Computed values

harmonic transition-state theory on RPBE//rev-vdW-DF2 gives the reaction Ru(C6H6)(chd)* → Ru(C6H6)* + chd* on Ru(0001) precovered with 5.0 O per nm² (1.59 nm² cell, chd: 1,3-cyclohexadiene) (remark: the path may rise further; only an estimate, as no saddle converged; may be too fast, as any rise to the separated fragments isn't counted; the reactant is unbound in this method, so this means little) a decadic logarithm of the forward rate coefficient in s⁻¹ at 200 °C of -1.5, a decadic logarithm of the forward rate coefficient in s⁻¹ at 300 °C of 0.9 and a decadic logarithm of the forward rate coefficient in s⁻¹ at 400 °C of 2.5.